Pt2Rh3Ru2 (C2/m) by DFT (r2SCAN) → modulus of rigidity (G) 165 GPa, E 418 GPa, Poisson's ratio 0.26, theoretical density 15.2 g/cc, bulk modulus −V(∂P/∂V) 296 GPa, elastic anisotropy index Aᵁ 0.25
Pd6MnV (P4/mmm) by DFT (r2SCAN) → modulus of rigidity (G) 67.0 GPa, E 178 GPa, Poisson's ratio 0.33, theoretical density 10.5 g/cc, bulk modulus −V(∂P/∂V) 169 GPa, elastic anisotropy index Aᵁ 1.5
Pd4MnLa2As3 (P-4m2) by DFT (r2SCAN) → modulus of rigidity (G) 32.2 GPa, E 87.9 GPa, Poisson's ratio 0.37, theoretical density 8.32 g/cc, bulk modulus −V(∂P/∂V) 109 GPa, elastic anisotropy index Aᵁ 0.78
Au9Ag2Sr3 (Immm) by DFT (r2SCAN) → modulus of rigidity (G) 21.0 GPa, E 58.0 GPa, Poisson's ratio 0.38, theoretical density 11.9 g/cc, bulk modulus −V(∂P/∂V) 79.1 GPa, elastic anisotropy index Aᵁ 0.44
CoMnTaTi (P4mm) by DFT (r2SCAN) → modulus of rigidity (G) 93.3 GPa, E 243 GPa, Poisson's ratio 0.30, theoretical density 10.4 g/cc, bulk modulus −V(∂P/∂V) 204 GPa, elastic anisotropy index Aᵁ 0.17
Zn4AuCa2Ge3 (P-4m2) by DFT (r2SCAN) → modulus of rigidity (G) 33.1 GPa, E 86.5 GPa, Poisson's ratio 0.30, theoretical density 6.62 g/cc, bulk modulus −V(∂P/∂V) 72.9 GPa, elastic anisotropy index Aᵁ 0.23
Co8BaP4 (I4/m) by DFT (r2SCAN) → modulus of rigidity (G) 79.3 GPa, E 203 GPa, Poisson's ratio 0.28, theoretical density 7.08 g/cc, bulk modulus −V(∂P/∂V) 152 GPa, elastic anisotropy index Aᵁ 0.66
Ir5La2B4 (Fmmm) by DFT (r2SCAN) → modulus of rigidity (G) 120 GPa, E 304 GPa, Poisson's ratio 0.27, theoretical density 13.4 g/cc, bulk modulus −V(∂P/∂V) 217 GPa, elastic anisotropy index Aᵁ 0.14
NbHf5C5 (C2/m) by DFT (r2SCAN) → modulus of rigidity (G) 161 GPa, E 390 GPa, Poisson's ratio 0.21, theoretical density 11.9 g/cc, bulk modulus −V(∂P/∂V) 227 GPa, elastic anisotropy index Aᵁ 0.04
CoCaPN (P4/nmm) by DFT (r2SCAN) → modulus of rigidity (G) 90.1 GPa, E 224 GPa, Poisson's ratio 0.24, theoretical density 4.55 g/cc, bulk modulus −V(∂P/∂V) 146 GPa, elastic anisotropy index Aᵁ 0.21
La3ScMg4 (P4/mmm) by DFT (r2SCAN) → modulus of rigidity (G) 18.9 GPa, E 48.1 GPa, Poisson's ratio 0.27, theoretical density 3.95 g/cc, bulk modulus −V(∂P/∂V) 35.1 GPa, elastic anisotropy index Aᵁ 5.0
barium tellurate (BaTeO4) (I41/a) by DFT (r2SCAN) → modulus of rigidity (G) 26.2 GPa, E 69.0 GPa, Poisson's ratio 0.32, theoretical density 5.34 g/cc, bulk modulus −V(∂P/∂V) 61.8 GPa, elastic anisotropy index Aᵁ 0.78
AuAg2Cu (I4/mmm) by DFT (r2SCAN) → modulus of rigidity (G) 32.1 GPa, E 88.7 GPa, Poisson's ratio 0.38, theoretical density 12.4 g/cc, bulk modulus −V(∂P/∂V) 125 GPa, elastic anisotropy index Aᵁ 1.6
CuYBN (P4/nmm) by DFT (r2SCAN) → modulus of rigidity (G) 103 GPa, E 257 GPa, Poisson's ratio 0.25, theoretical density 6.25 g/cc, bulk modulus −V(∂P/∂V) 170 GPa, elastic anisotropy index Aᵁ 0.37
In5YSr4 (P4/mmm) by DFT (r2SCAN) → modulus of rigidity (G) 20.8 GPa, E 52.2 GPa, Poisson's ratio 0.25, theoretical density 5.28 g/cc, bulk modulus −V(∂P/∂V) 35.3 GPa, elastic anisotropy index Aᵁ 2.1
InAu2BaSe4 (I222) by r²SCAN+rVV10 → modulus of rigidity (G) 14.4 GPa, E 38.6 GPa, Poisson's ratio 0.34, theoretical density 7.45 g/cc, bulk modulus −V(∂P/∂V) 39.3 GPa, elastic anisotropy index Aᵁ 0.55
Co3FeY2Si4 (P-4m2) by DFT (r2SCAN) → modulus of rigidity (G) 108 GPa, E 264 GPa, Poisson's ratio 0.22, theoretical density 5.98 g/cc, bulk modulus −V(∂P/∂V) 155 GPa, elastic anisotropy index Aᵁ 0.14
Pt2Rh6Nb (C2/m) by DFT (r2SCAN) → modulus of rigidity (G) 137 GPa, E 352 GPa, Poisson's ratio 0.29, theoretical density 14.1 g/cc, bulk modulus −V(∂P/∂V) 273 GPa, elastic anisotropy index Aᵁ 0.40
Co12Li2P7 (P-6) by DFT (r2SCAN) → modulus of rigidity (G) 95.3 GPa, E 246 GPa, Poisson's ratio 0.29, theoretical density 6.72 g/cc, bulk modulus −V(∂P/∂V) 192 GPa, elastic anisotropy index Aᵁ 0.17
Sc5Pd6Zn (Immm) by DFT (r2SCAN) → modulus of rigidity (G) 33.6 GPa, E 92.2 GPa, Poisson's ratio 0.37, theoretical density 7.47 g/cc, bulk modulus −V(∂P/∂V) 122 GPa, elastic anisotropy index Aᵁ 0.37
Ga2CrNb3C2 (P3m1) by DFT (r2SCAN) → modulus of rigidity (G) 100 GPa, E 253 GPa, Poisson's ratio 0.26, theoretical density 7.38 g/cc, bulk modulus −V(∂P/∂V) 175 GPa, elastic anisotropy index Aᵁ 0.19
GaCoY2 (Amm2) by DFT (r2SCAN) → modulus of rigidity (G) 21.6 GPa, E 58.1 GPa, Poisson's ratio 0.35, theoretical density 5.71 g/cc, bulk modulus −V(∂P/∂V) 62.4 GPa, elastic anisotropy index Aᵁ 2.5
FeP2TeO8 (P-1) by r²SCAN+U → modulus of rigidity (G) 16.6 GPa, E 38.6 GPa, Poisson's ratio 0.16, theoretical density 3.66 g/cc, bulk modulus −V(∂P/∂V) 14.5 GPa, elastic anisotropy index Aᵁ 2.8
Ba4Mn3ZrO12 (R-3m) by r²SCAN+U → modulus of rigidity (G) 67.0 GPa, E 172 GPa, Poisson's ratio 0.29, theoretical density 6.18 g/cc, bulk modulus −V(∂P/∂V) 134 GPa, elastic anisotropy index Aᵁ 0.58